Simulation summary

[DFT-r2SCAN] rhombohedral MgHg3SeTe3 in R3m: frequency of the lowest Γ-point optical mode (negative values denote imaginary frequencies) = 18.06 cm⁻¹